First-principles data

Task: estimate the transition-state theory on rev-vdW-DF2//r2SCAN+rVV10 result for the etch step (*O)SiF3 + SF4(g) → *OSF3 + SiF4(g) (SF4 breaking the last Si-O back bond; once the site has reacted with 1 HF) on (0001) face of alpha-quartz SiO₂ bearing 9.7 geminal silanols per square nanometer (1.44 nm² supercell) (remark: r2SCAN+rVV10 missed its lab check on barriers; the saddle may be that of another motion).
Answer: log10 of the elementary-step rate per free surface site in s⁻¹ from the gas at p = 1 Torr and T = 25 °C -19.5, log10 of the elementary-step rate per free surface site in s⁻¹ from the gas at p = 1 Torr and T = 250 °C -10.9, log10 of the elementary-step rate per free surface site in s⁻¹ from the gas at p = 1 Torr and T = 600 °C -6.1, log₁₀(k / 1 s⁻¹), barrier crossing from an intermediate, T = 25 °C -10.2, log₁₀(k / 1 s⁻¹), barrier crossing from an intermediate, T = 250 °C 0.0 and log₁₀(k / 1 s⁻¹), barrier crossing from an intermediate, T = 600 °C 5.3